At the LC-ωPBE level, normal Si-O bond near the interface of a-HfO2 on a-SiO2 (1.3 Å into the amorphous SiO2 from interface 1, total charge 0, reaction: Si-O + a free H atom → Si• + H-O) (remark: one path at one site in one model; the bonds that change differ from those named; an end point may not be fully relaxed; not checked against measurements) shows an energy of the initial state relative to the neutral site alone and a free H atom of 0.14 eV.

At the RPBE level, a vacant O site near the interface of orthorhombic-phase Hf0.5Zr0.5O2(100) on amorphous SiO2 (5.0 Å into the amorphous SiO2 from interface 1, total charge 0, reaction: Si-Si + a free H atom → Si• + H-Si, or a bridge of H) (remark: one path at one site in one model; may include a change elsewhere in the stack; the start is hardly a minimum; not checked against measurements) shows an energy of the initial state relative to the neutral site alone and a free H atom of 0.14 eV.